Simulation summary

Rb2LiFeMo3O12 (Pnma, orthorhombic) / r²SCAN+U / maximum on-site magnetic moment: 4.01 Bohr magnetons / net magnetization: 0.00 T / ferromagnetic stabilization energy relative to the lowest competing magnetic order: -1 meV per magnetic atom
TlC7F (P3, trigonal) / r²SCAN+rVV10 / heat of formation: -0.4 eV atom⁻¹
cubic Laves phase CuBe2 / GGA-PBE / computed E_gap: 0.0 eV
CdMn3FeTaO8 (R3m, rhombohedral) / r²SCAN / crystallographic density Dx: 6.26 g/cc / cohesive energy (E_coh): 5.35 eV atom⁻¹
Cu2PO4 (I-42m) / r²SCAN / crystallographic density Dx: 4.49 g/cc / energy relative to competing phases: 31 meV/atom / cohesive energy (E_coh): 4.74 eV atom⁻¹ / DOS at EF: 0.35 per eV per atom
RbCr(SO4)2 (C2/m, monoclinic) / r²SCAN / crystallographic density Dx: 3.00 g/cc / cohesive energy (E_coh): 4.56 eV atom⁻¹
K2O (R-3m, rhombohedral) / rev-vdW-DF2 / crystallographic density Dx: 2.13 g/cc / energy relative to competing phases: 58 meV/atom [experimental value: K2O (CaF2 type, Fm-3m): density = 2.32 g/cm³]
EuGeSi (P-3m1) / r²SCAN / total magnetic moment per atom: 0.0 Bohr magnetons per atom
Zr3I5Cl (P21/m) / r²SCAN+rVV10 / computed E_gap: 0.4 eV
Y3MnNi8 (R-3m, rhombohedral) / r²SCAN / total magnetic moment per atom: 0.4 Bohr magnetons per atom
Ac2MnPdO6 (P2_1/c, monoclinic) / r²SCAN+U / maximum on-site magnetic moment: 3.74 Bohr magnetons / net magnetization: 0.00 T / ferromagnetic stabilization energy relative to the lowest competing magnetic order: -56.2 meV per magnetic atom
TlTaTe3 (P6_3/mmc, hexagonal) / r²SCAN / total magnetic moment per atom: 0.0 Bohr magnetons per atom